Calculated properties

We ran HSE06 on Ti6Sc2O [P-3m1] (remark: without LO-TO splitting) and found that its top optical phonon is 442 cm-1.

We ran PET-MAD-S 1.6 (machine-learned potential) on KGaTe2 [I4/mcm] and found that its elastic constant C44 is 12.14 GPa, its Poisson's ratio (Hill average) is 0.226, its longitudinal speed of sound in a polycrystal is 2.909 km/s, its transverse speed of sound in a polycrystal is 1.730 km/s and its elastic Debye temperature is 179.1 K.

We ran GW (G0W0 from r²SCAN) on BaCu2HfS4 [I222] (-2.4% uniaxial strain along [100]) and found that its calculated band gap is 2.2 eV.

We ran PET-OMat-S (machine-learned potential) on MoSiGe [P3_212] and found that its lowest optical phonon at the zone centre (negative if imaginary) is 141.9 cm⁻¹.